DFT results

With DFT (r2SCAN), we obtain for Ba₂AlNbS₆ [R3̄m, no. 166] a mean Bader basin volume (Ba) of 26.4 Å³, a mean Bader basin volume (Al) of 4.4 Å³, a mean Bader basin volume (Nb) of 11.6 Å³ and a mean Bader basin volume (S) of 27.0 Å³.

With DFT (r2SCAN), we obtain for La₆In₂O [Fm3̄m, no. 225] a mean Bader basin volume (La) of 28.3 Å³, a mean Bader basin volume (In) of 43.1 Å³ and a mean Bader basin volume (O) of 12.2 Å³.

With DFT (r2SCAN), we obtain for Ca₂RuSn₂ [C2/m, no. 12] a mean Bader basin volume (Ca) of 15.5 Å³, a mean Bader basin volume (Ru) of 26.6 Å³ and a mean Bader basin volume (Sn) of 35.5 Å³.

With DFT (r2SCAN), we obtain for Cr3RhN [Pm-3m] a mean Bader basin volume (Cr) of 10.2 Å³, a mean Bader basin volume (Rh) of 20.6 Å³ and a mean Bader basin volume (N) of 9.2 Å³.

Calculations on Sc₄Mo₂Ga₃C₃ [C2/c, no. 15] with DFT (r2SCAN) yield a mean Bader basin volume (Sc) of 10.5 Å³, a mean Bader basin volume (Mo) of 15.1 Å³, a mean Bader basin volume (Ga) of 23.2 Å³ and a mean Bader basin volume (C) of 13.5 Å³.

Calculations on Ba₆BiAs₂Cl₃ [C2/m, no. 12] with r2SCAN+rVV10 yield a mean Bader basin volume (Ba) of 30.6 Å³, a mean Bader basin volume (Bi) of 57.7 Å³, a mean Bader basin volume (As) of 47.7 Å³ and a mean Bader basin volume (Cl) of 36.8 Å³.

Calculations on RbCrGeSe3 [P21/m] with r2SCAN+rVV10 yield a mean Bader basin volume (Rb) of 27.8 Å³, a mean Bader basin volume (Cr) of 10.8 Å³, a mean Bader basin volume (Ge) of 18.2 Å³ and a mean Bader basin volume (Se) of 32.2 Å³.

Calculations on NbZn₄ [Imma, no. 74] with DFT (r2SCAN) yield a mean Bader basin volume (Nb) of 15.8 Å³ and a mean Bader basin volume (Zn) of 14.5 Å³.